First-principles data

At the r2SCAN level, Ga2TiO5 (#62) shows a formation energy of -2.37 eV atom⁻¹.
According to vdW-DF3-opt2, Sc5GeTe5 (#12) has a formation energy of -1.20 eV atom⁻¹.
At the r2SCAN level, Y3IrGa3 (#12) shows a formation energy of -0.84 eV atom⁻¹.
According to r2SCAN, Sr2Ir2CuSi3 (#38) has a formation energy of -0.53 eV atom⁻¹.
At the r2SCAN+rVV10 level, CaGd2Te4 (#12) shows a formation energy of -1.72 eV atom⁻¹.
According to r2SCAN, HfS2 (#62) has a formation energy of -1.57 eV atom⁻¹.
According to HSE06, Ca4Ta2O9 (#165) has a formation energy of -3.15 eV atom⁻¹.
At the r2SCAN level, BiInO2 (P63/mmc) shows a formation energy of -1.36 eV atom⁻¹.
According to r2SCAN, CdGaBO4 (#82) has a formation energy of -2.06 eV atom⁻¹.
At the r2SCAN level, Rb3BiO4 (#161) shows a formation energy of -1.35 eV atom⁻¹.
In experiments on La2(CN2)3 (phase not stated), the formation enthalpy is -229 kcal/mol, or -0.903 eV/atom (298 K). At the HSE06 level, La2(CN2)3 (#12) shows a formation energy of -0.82 eV atom⁻¹.
According to r2SCAN+rVV10, Nd3InS6 (#58) has a formation energy of -2.03 eV atom⁻¹.
At the r2SCAN level, VCoGe (F-43m) shows a formation energy of -0.38 eV atom⁻¹.
According to r2SCAN+U, HfV2O6 (#136) has a formation energy of -2.89 eV atom⁻¹.
At the r2SCAN level, Th3AsN3 (#148) shows a formation energy of -1.82 eV atom⁻¹.
According to r2SCAN, Ta3W2Os (#65) has a formation energy of -0.28 eV atom⁻¹.
According to r2SCAN, antiperovskite Ca3BiN (#221) has a formation energy of -1.22 eV atom⁻¹.
At the r2SCAN level, LiCaMgSiN3 (C2/m) shows a formation energy of -1.20 eV atom⁻¹.
According to r2SCAN, AgIn(SeO4)2 (#12) has a formation energy of -0.88 eV atom⁻¹.
According to HSEsol, RbNb2PSe10 (Pc) has a formation energy of -0.72 eV atom⁻¹.
At the r2SCAN+rVV10 level, MgZnS2 (#115) shows a formation energy of -1.29 eV atom⁻¹.
At the r2SCAN+rVV10 level, Mg3ZnSe4 (#31) shows a formation energy of -1.29 eV atom⁻¹.
At the HSE06 level, LiIn5S8 (#216) shows a formation energy of -0.80 eV atom⁻¹.
At the r2SCAN level, La5Hg2 (#15) shows a formation energy of -0.34 eV atom⁻¹.
At the r2SCAN+rVV10 level, CaYSi2 (#38) shows a formation energy of -0.73 eV atom⁻¹.
At the HSEsol level, Rb2SnO2 (#19) shows a formation energy of -1.40 eV atom⁻¹.
According to r2SCAN+rVV10, K2Sc3Te6 (#12) has a formation energy of -1.37 eV atom⁻¹.
According to r2SCAN, NbPt5 (Cmmm) has a formation energy of -0.52 eV atom⁻¹.
According to r2SCAN, Ta3VRu2 (#65) has a formation energy of -0.39 eV atom⁻¹.
At the r2SCAN level, PtSeO4 (#84) shows a formation energy of -0.49 eV atom⁻¹.
According to r2SCAN+U, Ba4Ag2O7 (#14) has a formation energy of -2.01 eV atom⁻¹.
According to r2SCAN+rVV10, Ge(SO4)2 (#15) has a formation energy of -1.37 eV atom⁻¹.